First-principles data

Formula  Space group  Case  Functional  Remark  Result
amorphous HfO₂ surface with an initial OH density of 6.7 nm⁻², after uptake of 6.7 HCl nm⁻²  -  reaction HCl(g) → HCl(surface, split or whole), 1.20 nm^2 surface supercell  r2SCAN+rVV10  not checked against measurements; a rebuilt layer, which a real surface needn't reach; one patch of a glass that a learned potential made  cumulative average reaction energy up to this coverage, starting from zero -1.12 eV; average reaction energy from 5.0 per nm² to this coverage -0.58 eV
pristine α-Al₂O₃(0001)  -  reaction AlCl3(NH3)2* + 3 H* (on O) → Al vacancy holding 3 H + AlCl3(NH3)2(g) at a top Al atom (originally bonded to 3 O), 1.37 nm^2 surface supercell  r2SCAN+rVV10  not checked against measurements; a state may be metastable  etch product desorption energy 3.26 eV
single gas-phase pair of neutral Co and Pb atoms  -  lowest unrestricted SCF solution located  scalar-relativistic LDA  unlike r2SCAN's  net number of unpaired spins at a separation of 0.4 Å 1; net number of unpaired spins at a separation of 1.2 Å 1
the gas-phase dissociative ionization e⁻ + BH(AsH3) → BH⁺ + AsH3 + 2 e⁻  -  -  CCSD(T)//ωB97X-D3(BJ)  not checked against measurements; a ground state's spin is unsure; a species has a lower, rearranged form; the neutral has a lower form  thermodynamic threshold (T = 0 K) 9.96 eV
amorphous indium-gallium oxide (1:1 In:Ga)  -  O atom (bonded to 2 In and 1 Ga at 1.85 to 2.25 Å), defect-free, melt-quenched sample 1  LAK on r2SCAN geometries  such values missed their lab check; a learned potential made the glass  ¹⁷O quadrupole coupling constant (C_Q) -4.78 MHz
SiO₂  -  recoil event initiated on the oxygen sublattice, low-quartz structure, supercell of 180 atoms at 0 K, struck atom bound to 2 Si and launched with 22.6 eV along [0.45 0.55 -1 -0.62], 48° from the vector to a bonded atom, O at forward distance 4.5 Å and lateral offset 0.6 Å, one simulation  r2SCAN molecular dynamics  -  potential energy relative to the perfect crystal at 2.73 fs 2.39 eV; potential energy relative to the perfect crystal at 4.1 fs 4.37 eV; potential energy relative to the perfect crystal at 5.53 fs 5.36 eV; potential energy relative to the perfect crystal at 8.62 fs 6.62 eV; potential energy relative to the perfect crystal at 12.84 fs 9.96 eV; potential energy relative to the perfect crystal at 18.86 fs 11.50 eV
(NH₂ + H)/AlN(10-10) at full coverage (one NH₂ atop each surface Al, one H atop each surface N)  -  band of the antisymmetric N-H stretch of weakly hydrogen-bonded NH2 bonded to Al (3 modes per cell) at the reacting site after the step N-H* + HfCl4 → N-HfCl3* + HCl, supercell cross-section 0.9 nm²  r2SCAN+rVV10  not checked against measurements; noisy force constants; the product may have lower forms  IR intensity per cell with the field normal to the surface 1.0 km/mol
reaction Hf(N(CH3)2)2(NH)* → Hf(N(CH3)2)2* + NH* on Hf/N-terminated HfN(100)  -  -  optB88-vdW//rev-vdW-DF2  the same calculation in rev-vdW-DF2 missed its lab check; the program warned about an electronic state  ETS − EIS, with the adsorbed reactant as initial state 1.95 eV
amorphous InGaZnO4  -  O atom (neighbours Ga at 1.89 Å (which has 4 O), Ga at 1.92 Å (4 O), In at 2.20 Å (5 O), Zn at 2.20 Å (5 O); 2.54 Å from the defect) at an O vacancy (charge +2; the missing O was bonded to 3 In and 1 Ga; nearest metals Ga at 2.2 Å, In at 2.2 Å, In at 2.3 Å, In at 2.6 Å and Ga at 3.4 Å)  r2SCAN  such values missed their lab check; a learned potential made the glass  ¹⁷O quadrupole coupling constant (C_Q) 1.89 MHz; ηQ 0.55
sublimation 2 Al(tmeda)H3(s) → Al2C12H38N4(g)  -  P21/c chain phase, primitive cell of 4 formula units  r2SCAN-D4//rev-vdW-DF2  the same calculation in rev-vdW-DF2 missed its lab check on differences between like compounds  static sublimation energy without vibrational contributions 165.8 kJ mol⁻¹; heat of sublimation at 298 K 159.7 kJ mol⁻¹
O₂(ads) → 2 O(ads) on Rh(111) covered with 6.0 CO nm⁻²  -  cell cross-section 1.01 nm^2  rev-vdW-DF2  -  breaking O–O bond length in the transition state 1.71 angstrom; magnitude of the TS imaginary frequency with the slab atoms held fixed 400 cm-1; Bader charge on the adsorbate in the transition state (net) -0.87 e; zero-point energy correction to the forward activation energy -0.03 eV
the gas-phase dissociative electron attachment e⁻ + IrH2Cl2 → IrH2Cl + Cl⁻  -  -  r2SCAN-D4//ωB97X-D3(BJ)  not checked against measurements  thermodynamic threshold (T = 0 K) 0.11 eV
rutile TiO₂  #136  Si at an interstitial site (Siᵢ)  DD-RSH-CAM  a lower state may be missing; this method missed its lab check on levels  zero-phonon energy for hole capture at a centre of charge +3 3.83 eV; Franck–Condon shift for hole capture at charge +3 1.30 eV; ⟨ħω⟩ (h⁺ capture, initial q = +3) 82 meV; lower limit on the Huang–Rhys factor for hole capture by a center of charge +3 15.9; classical hole capture barrier (q = +3) 1.23 eV; peak photon energy emitted if hole capture by the +3 charge state is radiative 2.53 eV
parallel bilayer of SnSe2 on GaSe midway between AbbA BcA and AbbA CaB stacking  -  stacking order: bottom → top, anions: uppercase, in-plane lattices: strained to match  HSE06-D3(BJ) on r2SCAN+rVV10 geometries  not checked against measurements  potential step (top vacuum minus bottom vacuum) -26.3 mV
aqueous conversion of [CuO(H2O)4]⁺ (square pyramidal, triplet) to [Cu(OH)2(H2O)2]⁺ (square planar, singlet)  -  liquid water as the balancing species  LC-ωPBE-D3(BJ)/SMD//B3LYP-D4 with no outer waters  not checked against measurements  standard free energy change ΔG° at 25 °C 21.8 kJ mol⁻¹
pristine Ru(0001)  -  hexafluoroacetylacetone (enol) adsorbed, simulation cell cross-section 1.01 nm²  r2SCAN+rVV10  -  adsorption-induced change in cell dipole moment, positive with the positive end outward -0.07 e Å; adsorbate-induced work function shift 0.08 eV; zero-point energy correction to the adsorption energy -0.04 eV; harmonic adsorption entropy at 250 °C and 1 bar -228 J/(mol K)
alpha-BeO  -  Hf at the Be position (HfBe)  r2SCAN with HSE06 band edges  a further charge may be stable  upper limit of the stable charge-state range 2 e; lowest stable charge state -4 e
the gas-phase dissociation InMe3(NCMe)⁺ → InMe3⁺ + MeCN  -  NCMe: acetonitrile  ωB97M-V//ωB97X-D3(BJ)  not checked against measurements  dissociation energy (T = 0 K) 1.30 eV
gaseous Ge(SiH3)4⁺  -  doublet, cation of: tetrakis(silyl)germane  ωB97X-D3(BJ)  -  center-to-ligand d_min(Ge–Si) 2.377 angstrom; max. central atom-ligand distance d(Ge-Si) 2.465 angstrom; smallest ∠(Si–Ge–Si) 76 degrees; max. bond angle Si-Ge-Si 125 degrees
Fd-3m Ge_(1−x)Al_x with x = 1.85% (8.1×10²⁰ substitutional Al atoms per cm³)  -  non-SOC calculation, ordered array of neutral impurities, host at its undoped r2SCAN lattice constants, conduction band edge defined at L  r2SCAN  not checked against measurements  EV − EF 0.351 eV; Fermi level position below the conduction band minimum 0.788 eV
gaseous Cd  -  name: cadmium atom  ωB97M-V//ωB97X-D3(BJ)  not checked against measurements  IP_ad 8.80 eV
unimolecular decomposition of ReH₂(g) to ReH(g) and H(g)  -  -  PBE0-D3(BJ)//ωB97X-D3(BJ)  not checked against measurements; a ground state's spin is unsure  BDE at 0 K 2.70 eV
4H-SiC  P63mc  Ag on Si's site, on the 2b site with 4 C neighbours at a mean 1.89 Å  r2SCAN  the spin is unsure; this charge state isn't settled  on-site magnetic moment of Ag in the +1 charge state, integrated over the PAW sphere 0.30 μB
M-phase (P21/c) ZrO₂ (100) film with 6 layers of metal ions and vacuum on both sides  -  2 O adsorbed as peroxide per 28 Å² cell on each surface  one-shot HSE06 on r2SCAN+rVV10 orbitals and geometries  not checked against measurements; the k-mesh can miss a band edge  VBM depth below the mean vacuum level of the two faces 8.69 eV; E_vac − E_CBM averaged over both faces 4.37 eV; calculated electronic band gap (counting any surface states) 4.32 eV